Computed values

Formula  Space group  System  Functional  Remark  Result
Na4AgCl5  C2/m  Se substituting for Cl (site 2 of 3), 1 in 15  r²SCAN  -  substitution energy 3.46 eV
CuMoTiZr  F-43m, #216  neutral antisite Ti on the Mo sublattice (Ti_Mo), vs. pure elements, 32 atoms/cell  LDA  doubtful: it includes the strain energy of another functional's geometry  defect formation enthalpy ΔHf 0.36 eV
(10-10) Ga3Rh2Ru surface  P-3m1, #164  slab thickness = 11.0 Å  r²SCAN  -  mean nearest-neighbour (NN) spacing 2.528 Å; vertical distance between the film's topmost and bottommost nuclei 9.730 Å; shortest interatomic distance 2.453 Å
Br2Cl4Ti3  P1, #1  -  PET-OMat-S+D3(BJ) (machine-learned potential)  -  V/N 20.2 Å³/atom
(001) CrHfP surface  Pnma, #62  slab thickness = 14.9 Å  r²SCAN  -  N(E) within ~0.2 eV of EF 0.633 states/eV per atom; spin polarization ratio near the Fermi energy 24.42 %; largest local spin magnetic moment μ_spin 1.694 μB
CaHfS3  Pnma  (100) surface, 13.9 Å film  r²SCAN  -  VBM depth below vacuum 6.39 eV
PbSn3  I-42d, #122  -  MGGAC  -  N(E) within ~0.4 eV of EF 0.467 states/eV per atom
alpha-Zn3P2  P42/nmc  Ir substituting for Zn (site 1 of 3), 1 in 24  vdW-DF-cx  doubtful: it includes the strain energy of another functional's geometry  substitution energy 1.04 eV